Computed values

r2SCAN predicts that HgCd4SeTe4 (I-4) (+2.4% uniaxial strain along [110]) has a minimum optical phonon frequency ω_min at the Γ point (imaginary modes negative) of 31.62 cm⁻¹. LDA (VWN) gives Cu2Ti (P6/mmm) a density of states within about 0.4 eV of the Fermi energy of 0.723 states/eV per atom.